Computed values

a free-standing (1̄11) slab of monoclinic (P21/c) ZrO₂ with 6 cation layers (unpassivated, 44 Å² cell containing 2 Ga_Zr and 1 oxygen vacancy, dopants in the first cation layer at the surface) was studied in r²SCAN+rVV10 (remark: not checked against measurements), where its solution energy (taking up β-Ga2O3 and giving off monoclinic ZrO2) equals 0.586 eV per Ga and its change on doping in the vacuum-level step (face near the dopants minus far face) equals 0.27 eV.